Simulation summary

Compound & Case & Functional & Remark & Transition-state energy referenced to the reactants at infinite separation [eV] & Activation barrier relative to the adsorbed state [eV] \\
\hline
amorphous SiO2 with 4.1 OH per nm² & reaction O-[C3H9Si]* + Hf(MeCp)2Me(OMe) → O-Hf(MeCp)2(OMe)* + [C3H9Si]Me (Hf(MeCp)2Me(OMe) = methoxo(methyl)bis(methylcyclopentadienyl)hafnium) at a full inhibitor layer of (dimethylamino)trimethylsilane (bound by SiMe3(NMe2) + H* → SiC3H9* + C2H7N; 2.8 per nm²), 1.45 nm² cell & optB88-vdW//r2SCAN+rVV10 & not checked against measurements; from a constrained structure, not a true saddle; one patch of a glass that a learned potential made; the slab has a lower form & 2.84 & 3.81 \\